Computed values

gas-phase reaction NiCl2(OH2) → NiCl2 + H2O; CCSD(T)//PBE0-D3(BJ) (remark: the program warned about an electronic state); ΔH_diss(298 K) of the bond: 76.4 kJ mol⁻¹